Task: estimate the r²SCAN result for Bi2NiSc (P4/nmm) (P = 1 GPa).
Answer: N(E) within ~0.2 eV of E_F 0.584 states/eV per atom

Q: What does r²SCAN give for Ni2Ge (P-62m) (-2% (0001) biaxial strain)?
A: The N(E) within ~0.2 eV of E_F is 0.339 states/eV per atom, the total energy per atom referenced to zero strain is 3.113 meV per atom and the mean biaxial stress (tension positive) is -1.381 GPa.

Q: What does LDA give for Fe4RuTi5 (P4/mmm) (+0.8% uniaxial deformation along [110])?
A: The N(E) within ~0.2 eV of E_F is 0.370 states/eV per atom.

Q: What does SCAN give for NiCoRe6 (P-6m2) (same cell size and shape as Cu6CoNi)?
A: The N(E) within ~0.2 eV of E_F is 0.721 states/eV per atom.

Q: What does HSE06 give for Sn2NbTiAs2 (P4mm) (+4.5% biaxial strain in (001), no Poisson relaxation)?
A: The N(E) within ~0.2 eV of E_F is 0.280 states/eV per atom, the total energy per atom referenced to zero strain is 65.84 meV per atom and the mean biaxial stress (tension positive) is 10.61 GPa.

Q: What does r²SCAN give for Cs2MoI6 (P-3m1)?
A: The N(E) within ~0.2 eV of E_F is 0.519 states/eV per atom, the spin polarization P close to the Fermi level is 97.82 % and the largest local magnetic moment (spin contribution) is 1.962 Bohr magnetons.

Task: estimate the WC result for Cu5Si (C2/m).
Answer: N(E) within ~0.2 eV of E_F 0.287 states/eV per atom

Task: estimate the r²SCAN result for Ga4Ag2YCa (Amm2) (-4.5% uniaxial deformation along [100]).
Answer: N(E) within ~0.2 eV of E_F 0.273 states/eV per atom, total energy per atom referenced to zero strain 14.47 meV per atom and uniaxial stress (tension positive) -5.132 GPa